We ran PBEsol (partly with r²SCAN force constants) + T-matrix and Boltzmann transport on an I_As center in zinc-blende gallium arsenide (space group No. 216) (defect charge +2, concentration 1e20 cm⁻³, carrier-phonon scattering not included) (remark: the same calculation in r2SCAN missed its lab check on dopants that give free carriers; the defect's scattering is probably a little low) and found that its avg. phonon-defect relaxation rate 1/τ_def (f = 0.5 THz) is 0.063 ns⁻¹, its avg. phonon-defect relaxation rate 1/τ_def (f = 1 THz) is 1.7 ns⁻¹, its avg. phonon-defect relaxation rate 1/τ_def (f = 1.5 THz) is 36 ns⁻¹, its avg. phonon-defect relaxation rate 1/τ_def (f = 2 THz) is 57 ns⁻¹, its avg. phonon-defect relaxation rate 1/τ_def (f = 3 THz) is 42 ns⁻¹ and its avg. phonon-defect relaxation rate 1/τ_def (f = 4 THz) is 76 ns⁻¹. When interstitial P in 4H-SiC (space group P63mc) (4H polytype, charge +1, no free-carrier scattering, 1e20 defects/cm³) is calculated with r²SCAN + T-matrix and Boltzmann transport (remark: this method missed its lab check on dopants that give free carriers; the defect's scattering is probably a little low), the avg. phonon-defect relaxation rate 1/τ_def (f = 2 THz) is 1.0 ns⁻¹, the avg. phonon-defect relaxation rate 1/τ_def (f = 3 THz) is 7.6 ns⁻¹, the avg. phonon-defect relaxation rate 1/τ_def (f = 4 THz) is 46 ns⁻¹, the avg. phonon-defect relaxation rate 1/τ_def (f = 6 THz) is 240 ns⁻¹, the avg. phonon-defect relaxation rate 1/τ_def (f = 8 THz) is 190 ns⁻¹ and the avg. phonon-defect relaxation rate 1/τ_def (f = 12 THz) is 140 ns⁻¹. We ran PBEsol (partly with r²SCAN force constants) + T-matrix and Boltzmann transport on a Sb_Mg center in magnesium oxide (space group No. 225) (defect charge +3, concentration 1e20 cm⁻³, carrier-phonon scattering not included) (remark: the same calculation in r2SCAN missed its lab check on dopants that give free carriers; the defect's scattering is probably a little low) and found that its avg. phonon-defect relaxation rate 1/τ_def (f = 2 THz) is 2.6 ns⁻¹, its avg. phonon-defect relaxation rate 1/τ_def (f = 3 THz) is 20 ns⁻¹, its avg. phonon-defect relaxation rate 1/τ_def (f = 4 THz) is 160 ns⁻¹, its avg. phonon-defect relaxation rate 1/τ_def (f = 6 THz) is 160 ns⁻¹, its avg. phonon-defect relaxation rate 1/τ_def (f = 8 THz) is 160 ns⁻¹ and its avg. phonon-defect relaxation rate 1/τ_def (f = 12 THz) is 240 ns⁻¹. We ran r²SCAN + T-matrix and Boltzmann transport on V_O in β-gallium oxide (space group No. 12) (3-fold O site, two of its bonds to octahedral Ga, q = +2, without phonon-carrier scattering, defect density 1e20 cm⁻³) (remark: this method missed its lab check on dopants that give free carriers; the defect's scattering is probably a little low; the longest shear waves are probably too slow; a lower structure may have been missed; this charge state may not be the stable one) and found that its avg. phonon-defect relaxation rate 1/τ_def (f = 1 THz) is 2.4 ns⁻¹. When interstitial Cl in wurtzite AlN (space group P63mc) (charge +1, no free-carrier scattering, 1e20 defects/cm³) is calculated with r²SCAN + T-matrix and Boltzmann transport (remark: this method missed its lab check on dopants that give free carriers; the defect's scattering is probably a little low), the avg. phonon-defect relaxation rate 1/τ_def (f = 2 THz) is 1.1 ns⁻¹, the avg. phonon-defect relaxation rate 1/τ_def (f = 3 THz) is 8.9 ns⁻¹, the avg. phonon-defect relaxation rate 1/τ_def (f = 4 THz) is 100 ns⁻¹, the avg. phonon-defect relaxation rate 1/τ_def (f = 6 THz) is 150 ns⁻¹, the avg. phonon-defect relaxation rate 1/τ_def (f = 8 THz) is 140 ns⁻¹ and the avg. phonon-defect relaxation rate 1/τ_def (f = 12 THz) is 150 ns⁻¹. When a Co_In center in cubic indium oxide (indium site of S6 point symmetry, uncharged, [defect] = 1 × 10²⁶ m⁻³) is calculated with PBEsol (partly with r²SCAN force constants) + T-matrix and Boltzmann transport (remark: the same calculation in r2SCAN missed its lab check), the avg. phonon-defect relaxation rate 1/τ_def (f = 0.5 THz) is 0.016 ns⁻¹, the avg. phonon-defect relaxation rate 1/τ_def (f = 1 THz) is 0.22 ns⁻¹, the avg. phonon-defect relaxation rate 1/τ_def (f = 1.5 THz) is 1.0 ns⁻¹, the avg. phonon-defect relaxation rate 1/τ_def (f = 2 THz) is 3.4 ns⁻¹, the avg. phonon-defect relaxation rate 1/τ_def (f = 3 THz) is 30 ns⁻¹ and the avg. phonon-defect relaxation rate 1/τ_def (f = 4 THz) is 41 ns⁻¹. We ran PBEsol (partly with r²SCAN force constants) + T-matrix and Boltzmann transport on Hf on Ga's site in zinc-blende GaP (space group F-43m) (charge +1, no free-carrier scattering, 1e20 defects/cm³) (remark: the same calculation in r2SCAN missed its lab check on dopants that give free carriers; the defect's scattering is probably a little low; from a small supercell, whose images affect the defect strongly) and found that its avg. phonon-defect relaxation rate 1/τ_def (f = 0.5 THz) is 0.069 ns⁻¹, its avg. phonon-defect relaxation rate 1/τ_def (f = 1 THz) is 1.6 ns⁻¹, its avg. phonon-defect relaxation rate 1/τ_def (f = 1.5 THz) is 26 ns⁻¹, its avg. phonon-defect relaxation rate 1/τ_def (f = 2 THz) is 180 ns⁻¹ and its avg. phonon-defect relaxation rate 1/τ_def (f = 3 THz) is 67 ns⁻¹. We ran r²SCAN + T-matrix and Boltzmann transport on interstitial H in BN (space group F-43m) (neutral, 1 unpaired electron, 1e20 defects/cm³) (remark: this method missed its lab check; leaves out scattering by the defect's spin or reorientation) and found that its avg. phonon-defect relaxation rate 1/τ_def (f = 3 THz) is 0.043 ns⁻¹, its avg. phonon-defect relaxation rate 1/τ_def (f = 4 THz) is 0.15 ns⁻¹, its avg. phonon-defect relaxation rate 1/τ_def (f = 6 THz) is 0.94 ns⁻¹, its avg. phonon-defect relaxation rate 1/τ_def (f = 8 THz) is 4.1 ns⁻¹, its avg. phonon-defect relaxation rate 1/τ_def (f = 12 THz) is 81 ns⁻¹ and its avg. phonon-defect relaxation rate 1/τ_def (f = 16 THz) is 86 ns⁻¹. When Al on Si's site in diamond cubic Si (space group Fd-3m) (charge -1, no free-carrier scattering, 1e20 defects/cm³) is calculated with PBEsol (partly with r²SCAN force constants) + T-matrix and Boltzmann transport (remark: the same calculation in r2SCAN missed its lab check on dopants that give free carriers), the avg. phonon-defect relaxation rate 1/τ_def (f = 1 THz) is 0.030 ns⁻¹, the avg. phonon-defect relaxation rate 1/τ_def (f = 1.5 THz) is 0.16 ns⁻¹, the avg. phonon-defect relaxation rate 1/τ_def (f = 2 THz) is 0.60 ns⁻¹, the avg. phonon-defect relaxation rate 1/τ_def (f = 3 THz) is 22 ns⁻¹, the avg. phonon-defect relaxation rate 1/τ_def (f = 4 THz) is 77 ns⁻¹ and the avg. phonon-defect relaxation rate 1/τ_def (f = 6 THz) is 43 ns⁻¹. We ran HSE06 (partly with r²SCAN force constants) + T-matrix and Boltzmann transport on a Sn_Zn center in wurtzite zinc oxide (space group No. 186) (defect charge +2, concentration 1e20 cm⁻³, carrier-phonon scattering not included) (remark: the same calculation in r2SCAN missed its lab check on dopants that give free carriers; the defect's scattering is probably a little low; the change in the bonds probably reaches beyond the atoms calculated; the longest shear waves are probably too slow) and found that its avg. phonon-defect relaxation rate 1/τ_def (f = 0.5 THz) is 0.033 ns⁻¹ and its avg. phonon-defect relaxation rate 1/τ_def (f = 1 THz) is 0.50 ns⁻¹. We ran HSE06 (partly with r²SCAN force constants) + T-matrix and Boltzmann transport on substitutional vanadium in carbon (space group No. 227) (1×10²⁰ cm⁻³ defects in the +1 charge state, V displaced from the lattice site on relaxation, without phonon–carrier scattering) (remark: the same calculation in r2SCAN missed its lab check on dopants that give free carriers; from a small supercell, whose images affect the defect strongly) and found that its avg. phonon-defect relaxation rate 1/τ_def (f = 4 THz) is 0.84 ns⁻¹, its avg. phonon-defect relaxation rate 1/τ_def (f = 6 THz) is 6.7 ns⁻¹, its avg. phonon-defect relaxation rate 1/τ_def (f = 8 THz) is 77 ns⁻¹, its avg. phonon-defect relaxation rate 1/τ_def (f = 12 THz) is 200 ns⁻¹, its avg. phonon-defect relaxation rate 1/τ_def (f = 16 THz) is 140 ns⁻¹ and its avg. phonon-defect relaxation rate 1/τ_def (f = 24 THz) is 140 ns⁻¹.